Calculated properties

intermetallic TaAl₂ (space group P6₂22), 16 GPa by EAM (force field) => atomic volume 15.7 Å³/atom
Zn₂SeTe (space group R3m), +1% (0001) biaxial strain by PET-OMat-S (machine-learned potential) => atomic volume 27.0 Å³/atom